Task: estimate the r2SCAN meta-GGA result for Y6Cu11O24 [P-1].
Answer: shortest Cu–O distance 1.80 Å and shortest Y–O distance 2.21 Å

Task: estimate the r²SCAN+rVV10 result for InCsBr3 [P-1, triclinic].
Answer: shortest In–Br distance 2.58 Å and shortest Cs–Br distance 3.61 Å

Task: estimate the r2SCAN meta-GGA result for YBaF5 [C2/c, monoclinic].
Answer: shortest Y–F distance 2.13 Å and shortest Ba–F distance 2.54 Å

Task: estimate the r2SCAN meta-GGA result for Ru2Sr2BP2 [C2/m, monoclinic].
Answer: shortest Ru–B distance 1.95 Å, shortest Ru–P distance 2.33 Å and shortest Sr–B distance 2.87 Å

Q: What does r2SCAN meta-GGA give for Ti2TaC2 [C2/c]?
A: The shortest Ta–C distance is 2.11 Å and the shortest Ti–C distance is 2.11 Å.

Q: What does r2SCAN meta-GGA give for IrFeCaSi2 [I-4m2, tetragonal]?
A: The shortest Fe–Si distance is 2.37 Å, the shortest Ir–Si distance is 2.37 Å and the shortest Ca–Si distance is 3.10 Å.

Task: estimate the r2SCAN meta-GGA result for Ga4CuLa [Cmcm, orthorhombic].
Answer: shortest Cu–Ga distance 2.40 Å, Ga–Ga nearest-neighbor distance 2.61 Å and shortest La–Ga distance 3.02 Å

Q: What does r2SCAN meta-GGA give for Rh4La2Sb3Te [P-4m2, tetragonal]?
A: The shortest Rh–Sb distance is 2.60 Å, the shortest Rh–Te distance is 2.61 Å and the shortest La–Rh distance is 3.42 Å.

Q: What does r²SCAN+rVV10 give for AuIn2Te [Pmn21]?
A: The shortest Au–In distance is 2.73 Å and the shortest In–Te distance is 2.95 Å.

Task: estimate the r2SCAN meta-GGA result for AuAg2Sr2 [C2/m, monoclinic].
Answer: shortest Ag–Au distance 2.78 Å, Ag–Ag nearest-neighbor distance 2.81 Å and shortest Sr–Ag distance 3.23 Å

Q: What does r2SCAN meta-GGA give for Mn2FePd5 [I4/mmm]?
A: The shortest Fe–Pd distance is 2.71 Å, the shortest Mn–Pd distance is 2.71 Å and the Pd–Pd nearest-neighbor distance is 2.71 Å.

Q: What does r2SCAN meta-GGA give for Sr6Zn5In [Cmmm]?
A: The shortest Sr–Zn distance is 3.34 Å and the shortest Sr–In distance is 3.43 Å.

Task: estimate the r²SCAN+rVV10 result for Y7Te2 [Pnma, orthorhombic].
Answer: shortest Y–Te distance 3.08 Å and Y–Y nearest-neighbor distance 3.35 Å

Q: What does r2SCAN meta-GGA give for L12 Au3Ag [Pm-3m, cubic]?
A: The shortest Ag–Au distance is 2.91 Å.

Task: estimate the r2SCAN meta-GGA result for CrHfSi [P-62m, hexagonal].
Answer: shortest Cr–Si distance 2.43 Å and shortest Hf–Si distance 2.71 Å

Q: What does r2SCAN meta-GGA give for Al6GaZn [P4/mmm, tetragonal]?
A: The Al–Al nearest-neighbor distance is 2.80 Å, the shortest Zn–Al distance is 2.80 Å and the shortest Ga–Al distance is 2.82 Å.

Task: estimate the r²SCAN+U result for Na2FeSnP3O12 [C2, monoclinic].
Answer: shortest P–O distance 1.52 Å, shortest Fe–O distance 1.90 Å, shortest Sn–O distance 2.02 Å and shortest Na–O distance 2.34 Å

Task: estimate the r²SCAN+rVV10 result for AgGeTe4 [P21/m, monoclinic].
Answer: shortest Ge–Te distance 2.72 Å and shortest Ag–Te distance 2.77 Å

Q: What does r2SCAN meta-GGA give for Co2Ir [Cmcm]?
A: The Co–Co nearest-neighbor distance is 2.55 Å and the shortest Co–Ir distance is 2.56 Å.

Task: estimate the r2SCAN meta-GGA result for Y6GeAs5 [C2/m, monoclinic].
Answer: shortest Y–As distance 2.90 Å and shortest Y–Ge distance 2.92 Å

Task: estimate the r2SCAN meta-GGA result for CoLaSi [P21/c, monoclinic].
Answer: shortest Co–Si distance 2.24 Å and shortest La–Co distance 2.69 Å

Q: What does r²SCAN+rVV10 give for MgAgTlCl6 [P-31c, trigonal]?
A: The shortest Mg–Cl distance is 2.50 Å, the shortest Tl–Cl distance is 2.61 Å and the shortest Ag–Cl distance is 2.73 Å.

Task: estimate the r²SCAN+rVV10 result for SrCl6F2 [P-1, triclinic].
Answer: Cl–Cl nearest-neighbor distance 2.01 Å and shortest Sr–F distance 2.41 Å

Q: What does r2SCAN meta-GGA give for Ni3CrAs4 [P2/m, monoclinic]?
A: The shortest Ni–As distance is 2.38 Å and the shortest Cr–As distance is 2.52 Å.

Task: estimate the r2SCAN meta-GGA result for KNaIrF6 [P312].
Answer: shortest Ir–F distance 1.95 Å, shortest Na–F distance 2.30 Å and shortest K–F distance 2.65 Å

Q: What does r2SCAN meta-GGA give for Sc3ZnGa2 [P4/mmm]?
A: The shortest Sc–Zn distance is 2.87 Å and the shortest Sc–Ga distance is 2.88 Å.

Task: estimate the r2SCAN meta-GGA result for RhNi5Se8 [F-43m, cubic].
Answer: shortest Ni–Se distance 2.31 Å and shortest Rh–Se distance 2.36 Å

Task: estimate the r2SCAN meta-GGA result for ScBa2O3Cl [P4/nmm, tetragonal].
Answer: shortest Sc–O distance 1.97 Å, shortest Ba–O distance 2.63 Å and shortest Sc–Cl distance 3.13 Å

Q: What does r²SCAN+rVV10 give for C16H14Cr2O4Se [C2/c]?
A: The shortest H–C distance is 1.08 Å, the shortest C–O distance is 1.16 Å, the C–C nearest-neighbor distance is 1.42 Å, the shortest Cr–C distance is 1.82 Å and the shortest Cr–Se distance is 2.18 Å.

Task: estimate the r2SCAN meta-GGA result for In5CoEr [P4/mmm, tetragonal].
Answer: shortest Co–In distance 2.68 Å and shortest Er–In distance 3.20 Å

Q: What does r²SCAN+rVV10 give for TlNaTeCl6 [P-31c, trigonal]?
A: The shortest Te–Cl distance is 2.56 Å, the shortest Na–Cl distance is 2.77 Å and the shortest Tl–Cl distance is 3.13 Å.

Task: estimate the r2SCAN meta-GGA result for TlSbO4 [Cmmm, orthorhombic].
Answer: shortest Sb–O distance 1.95 Å and shortest Tl–O distance 2.18 Å